Pb<sub>3</sub>Hf<sub>2</sub>ZrO<sub>9</sub> (P3m1, no. 156)
functional: HSE06
V/N: 14.5 Å³/atom

Cu<sub>2</sub>InGaSe<sub>2</sub>Te<sub>2</sub> (C2, no. 5)
functional: r2SCAN
remark: without LO-TO splitting
highest phonon wavenumber at q = 0 (without LO–TO splitting): 211 cm-1